Within ωB97M-V/SMD//B3LYP-D4, the second transition state in the aqueous cleavage of the Si-C bond of SiF3-CH2Si(OH)3 (a cluster model of SiC or SiCO) by water (3 further explicit waters, in pure water, associative path; at this point: Si-C breaks and 2 H transfers) is found to have a Wiberg bond index of the Si–C bond to the leaving group of 0.56, a q_IAO(central Si) of 1.94 e and a leaving C atom charge (IAO) of -1.15 e.
Within r²SCAN, the 12 O atoms (those within 4 Å of the defect) at an O vacancy (charge +2; the missing O was bonded to 1 In and 2 Zn; nearest metals Zn at 2.0 Å, In at 2.0 Å, Zn at 2.1 Å, Ga at 3.5 Å and In at 3.7 Å) in amorphous In-Ga-Zn oxide (In:Ga:Zn = 1:2:1) (remark: not checked against measurements; a learned potential made the glass; includes a lasting rearrangement of the glass; without the cell's charged background, about 0.2 eV higher per unit of positive charge) is found to have a mean O 1s ΔBE (initial state, same atoms, defective minus defect-free) of 0.26 eV.
Within PBEsol on rescaled r2SCAN geometries, cleavage through a sheet of Os on Ru sites in the (0001) plane of Ru (P63/mmc) (3.95 Os per nm² or 1 per 4 primitive cells of the plane, neutral cell, cut between atomic planes 2.13 Å apart) (remark: not checked against measurements) is found to have an ideal work of separation to form two relaxed surfaces of 6.20 J m⁻².
the reaction Co(tmeda)Cl2* → Co(CH3N(CH3)CH2CHN(CH3)CH3)Cl2* + H* on Si-terminated CoSi2(111) precovered with 8.1 H per nm² (1.49 nm² cell, tmeda: tetramethylethylenediamine) was studied in harmonic transition-state theory on r2SCAN+rVV10//rev-vdW-DF2 (remark: the same calculation in rev-vdW-DF2 missed its lab check on clean surfaces' barriers; the layer has a lower arrangement that the search missed; the barrier may be too low, as DFT didn't follow the whole path; may be too fast, as any rise to the separated fragments isn't counted), where its common logarithm of the reaction probability per surface collision from the gas phase at 300 °C, layer blocking not included equals -3.5.